Simulation summary

We ran RPBE//rev-vdW-DF2 on *HCHO → *HCO + *H on t-MoSi$_2$(112) (tetragonal phase, Si-terminated) and found that its activation barrier from the adsorbed reactant is 1.27 eV and its energy of the transition state relative to the gas-phase reactant is 0.09 eV.

When Na replacing As in As$_2$Se$_3$ (space group C2/m, #12) (4i site, CN = 3 (Se), mean d = 2.47 Å) is calculated with r2SCAN+rVV10, the Bader charge of the Na atom (defect charge 0) is 0.85 e and the Bader charge of the Na atom (defect charge -2) is 0.84 e.

When the aqueous cleavage of the Si-Ge bond of SiH(SiH3)2-GeH3 (a cluster model of SiGe) by water (3 further explicit waters, in pure water, an alternative to the lowest path found, associative path) is calculated with PBE0-D3(BJ)/SMD//B3LYP-D4 (remark: this method missed its lab check; ωB97M-V's barriers for Ge and SiGe are far above those from measured etch rates), the Gibbs energy barrier at 25 °C (largest rise from the reactants or any minimum reached first) is 127.9 kJ/mol.

We ran LC-ωPBE-D3(BJ)/SMD//B3LYP-D4 with no outer waters on the aqueous equilibrium [InF2(H2O)4]⁺ + F⁻ ⇌ [InF3(H2O)4] (remark: the same calculation in ωB97M-V/SMD missed its lab check; the method's mean absolute error on like measurements is 8.8 log units; a structure keeps a stray imaginary mode) and found that its log10 of the binding constant at 25 °C is 11.3.

When a regular In-O bond near the interface of a-Al$_2$O$_3$ deposited on bixbyite In$_2$O$_3$(001) (0.6 Å into the bixbyite In2O3 from interface 2, total charge 0, reaction: In-O + H2 → In-H + H-O) is calculated with r2SCAN + harmonic transition-state theory (remark: one path at one site in one model; only H's modes are counted; no tunnelling; not checked against measurements), the kinetic isotope effect on the forward rate, hydrogen over deuterium (at 125 °C) is 2.2 and the kinetic isotope effect on the forward rate, hydrogen over deuterium (at 400 °C) is 2.1.

When the gas-phase ion-pair formation e⁻ + AlCl3(C2H4) → AlCl2(C2H4)⁺ + Cl⁻ + e⁻ is calculated with ωB97M-V//ωB97X-D3(BJ) (remark: not checked against measurements), the thermochemical threshold energy at 0 K is 7.99 eV.

We ran r²SCAN on an O atom (bonded to 3 In and 1 Zn at 2.01 to 2.44 Å) in amorphous oxide with a metal composition of In:Ga:Zn = 4:1:1 (defect-free, melt-quenched sample 4) (remark: such values missed their lab check; a learned potential made the glass) and found that its quadrupole coupling C_Q of ¹⁷O is 3.93 MHz and its field-gradient asymmetry η is 0.51.

We ran HSE06-D3(BJ)//r2SCAN+rVV10 on the reaction Ni* + NH3(g) → Ni(NH3)* at a top Ni atom (originally bonded to 5 Cl) on NiCl2(10-14) (1.44 nm² cell) (remark: not checked against measurements) and found that its reaction energy of the ligand's uptake is -1.18 eV.